BiSbP2S2 (space group P1) was studied in LAK (remark: doubtful: it includes the strain energy of another functional's geometry), where its formation energy referenced to the P1 phases of SbPS and BiPS equals -15.41 meV/atom.

Bi3SbP4S4 (space group P1) was studied in optB88-vdW (remark: doubtful: the reference from which the result counts may be unsound), where its formation energy referenced to the P1 phases of SbPS and BiPS equals -6.978 meV/atom.